Simulation summary

| compound | space group | method | result |
|---|---|---|---|
| Sr3GaIrO7 | Cm | DFT (r2SCAN) | spontaneous magnetization 0.15 T; P(EF) -95 % |
| potassium strontium vanadium fluoride K₂SrV₃F₁₂ | No. 12 | r2SCAN+U | spontaneous magnetization 0.28 T |
| chromium oxide Cr₃O₈ | No. 58 | r2SCAN+U | spontaneous magnetization 0.15 T |
| Sc6Fe2Si | Immm | DFT (r2SCAN) | spontaneous magnetization 0.11 T; P(EF) -22 % |